crystal  system  method  remark  Mg Bader charge (ground state) [e]  final-state Bader charge of Mg, including the core-hole charge [e]
bare MgO (100) substrate  surface Mg atom (bonded to 5 O, and to Cl of the adsorbate; 0.1 Å above the adsorbate-free surface's top heavy atom; one of 4 alike) beside intact adsorbed ZrCl4, adsorbed at a surface density of 0.71 × 10¹⁴ per cm²  r2SCAN on r2SCAN+rVV10 geometries  a bond of the surface opens  1.68  2.26